First-principles data

| crystal | symmetry | functional | bulk modulus K [GPa] |
|---|---|---|---|
| La4ZnCd2HgSi4 | C2, No. 5 | PET-MAD-S 1.6 (machine-learned potential) | 70 |
| ZrTiPdIn | P4mm, No. 99 | DFT-PBEsol | 123 |